Calculated properties

Task: estimate the PBEsol+D3(BJ) result for cubic Rb3Bi (Fm-3m) (remark: doubtful: it includes the strain energy of another functional's geometry).
Answer: E_form -0.38 eV atom⁻¹

Task: estimate the r²SCAN result for Ba3SrPt4Te4 (C2/m).
Answer: V/N 28.6 Å³/atom

Q: What does MS-B86bl give for tavorite LiNiSO4F?
A: The calculated largest spacing between adjacent energy levels near the Fermi level is 2.658 eV and the calculated energy separation between the highest filled and lowest empty states is 2.658 eV.

Q: What does PBEsol give for Mg2Sc6N (Fm-3m)?
A: The V/N is 20.6 Å³/atom.